DFT results

Task: estimate the r²SCAN result for ZnSb₆O₁₃ (space group #146).
Answer: volume 14.2 Å³/atom

Task: estimate the r2SCAN+rVV10 result for CaSiO₂(OH)₂ (space group #9).
Answer: density 2.89 g/cm³, energy above competing phases -1 meV/atom and cohesive energy 5.37 eV/atom
When CaSiO2(OH)2 (suolunite, Fdd2) is measured, the density is 2.683 g/cm³.

Task: estimate the r²SCAN result for ScTaB₃ (space group #63) (spin-unpolarized).
Answer: shear modulus 223 GPa and Young's modulus 511 GPa

Q: What does r2SCAN+rVV10 give for RbScO₂ (space group #166)?
A: The bulk modulus is 110 GPa.

Q: What does r²SCAN give for LaLu3S6 (space group P21/m)?
A: The volume is 22.9 Å³/atom.

Task: estimate the PBEsol+DMFT at 600 K with a fixed double counting, paramagnetic result for FeBe₃ (space group #139) (double counting: fixed, kelvin: 600).
Answer: paramagnet's gap by DMFT 0.0 eV, mass enhancement by DMFT 2.6, electronic heat capacity coefficient γ by DMFT, per formula unit 25.2 mJ/(mol K²), paramagnet's largest lasting local moment along one axis by DMFT 0.8 μB and largest instantaneous local moment along one axis by DMFT 1.68 μB

Task: estimate the DD-r2SCANH with spin-orbit coupling result for Y2Hf2O7 (space group Amm2).
Answer: excess of the least direct gap over the band gap by DD-r2SCANH 0.02 eV

Q: What does HSE give for Ca₂ZnAs₂ (space group #36)?
A: The energy of formation is -1.09 eV/atom.

Q: What does r²SCAN give for CeOsGe (space group #129)?
A: The net moment is 0.00 μB/atom.

Q: What does r2SCAN+rVV10 give for AgPdF₆ (space group #2)?
A: The volume is 12.8 Å³/atom.

Q: What does HSE give for Li2MgBr4 (space group I-42m)?
A: The calculated least direct gap is 5.80 eV.

Q: What does r²SCAN give for ScPt₂Be (space group #123)?
A: The net moment is 0.00 μB/atom.